Simulation summary

Crystal, Space group, System, Method, Result
Mn5NaO8, Pmna, -, PBE+U, net moment 1.43 μB per atom
AuCuSn2, P3m1, +1% uniaxial strain along [0001], DFT (r2SCAN), mean transverse strain -0.260 %
Li3Zn, Fm-3m, -, PBE+D3, volume 15.9 Å³ per atom
N2SiZn, R-3m, -1% (0001) biaxial strain, DFT-PBE, static permittivity 50.2